Calculated properties

CrVTi (Cmcm); r2SCAN; minimum V–Cr interatomic distance 2.43 Å; minimum Ti–Cr interatomic distance 2.68 Å
GaNi2Y2 (C2/c); r2SCAN; nearest-neighbour spacing d(Ni–Ni) 2.43 Å; minimum Ni–Ga interatomic distance 2.53 Å; minimum Y–Ni interatomic distance 2.83 Å
InPdCa (P-62m); r2SCAN; minimum Pd–In interatomic distance 2.81 Å; minimum Ca–Pd interatomic distance 3.07 Å
La4PSeS2 (P2/m); r²SCAN+rVV10; minimum La–S interatomic distance 2.93 Å; minimum La–P interatomic distance 2.95 Å; minimum La–Se interatomic distance 3.04 Å
MgCaSrCl6 (P-31c); r²SCAN+rVV10; minimum Mg–Cl interatomic distance 2.51 Å; minimum Ca–Cl interatomic distance 2.71 Å; minimum Sr–Cl interatomic distance 2.90 Å
NiZr3Sb7 (Pnma); r2SCAN; minimum Ni–Sb interatomic distance 2.59 Å; minimum Zr–Sb interatomic distance 2.96 Å
NpAuCsTe3 (Cmcm); r²SCAN+rVV10; minimum Au–Te interatomic distance 2.74 Å; minimum Np–Te interatomic distance 3.04 Å; minimum Cs–Te interatomic distance 3.81 Å
ZrY2Cs2S6 (C2/m); r²SCAN+rVV10; minimum Zr–S interatomic distance 2.59 Å; minimum Y–S interatomic distance 2.73 Å; minimum Cs–S interatomic distance 3.44 Å
CoBa2N2 (C2/m); r2SCAN; minimum Co–N interatomic distance 1.81 Å; minimum Ba–N interatomic distance 2.61 Å
GaZn3Ir2Ca2 (Cm); r2SCAN; minimum Ir–Ga interatomic distance 2.51 Å; minimum Ir–Zn interatomic distance 2.53 Å; minimum Ca–Ir interatomic distance 2.92 Å
GaAu12Mg3 (P4/mmm); r2SCAN; minimum Mg–Au interatomic distance 2.89 Å; nearest-neighbour spacing d(Au–Au) 2.90 Å; minimum Au–Ga interatomic distance 2.90 Å
Al2Ca3 (C2/c); r2SCAN; nearest-neighbour spacing d(Al–Al) 2.61 Å; minimum Ca–Al interatomic distance 3.17 Å
AlZn3Y2 (Imm2); r2SCAN; nearest-neighbour spacing d(Zn–Zn) 2.40 Å; minimum Zn–Al interatomic distance 2.47 Å; minimum Y–Zn interatomic distance 3.10 Å
CeOsSi3 (I4mm); r2SCAN; minimum Os–Si interatomic distance 2.34 Å; minimum Ce–Si interatomic distance 3.07 Å
Rb2CsHTe (P4/mmm); r²SCAN+rVV10; minimum Rb–H interatomic distance 2.81 Å; minimum Cs–H interatomic distance 2.87 Å; minimum Cs–Te interatomic distance 3.97 Å
MnAsO4 (Pnma); r²SCAN+U; minimum As–O interatomic distance 1.68 Å; minimum Mn–O interatomic distance 1.87 Å